First-principles data

With r2SCAN+rVV10, we obtain for the etch step (*O)SiF3 + HF(g) + H2O(g) → *OH + H2O(g) + SiF4(g) (HF breaking the last Si-O back bond, with H2O as the proton's relay; once the site has reacted with 2 HF) on amorphous SiO2 surface with an OH density of 4.1 nm⁻² (Si site, starting bonds (Å): F 1.57, F 1.57, F 1.57, O 1.59, cell 1.45 nm²) (remark: one patch of a glass that a learned potential made; one site of one small amorphous model; the surface is metastable, as it has a lower form) a zero-point energy correction to the activation barrier, relative to the adsorbed state of 0.00 eV, a zero-point contribution to the energy of the transition state above the separated reactants of 0.18 eV, a ZPE correction to the co-adsorption energy of the two molecules in the pre-reaction state of 0.18 eV and a zero-point correction to ΔEr, non-interacting reactants to non-interacting products of 0.06 eV.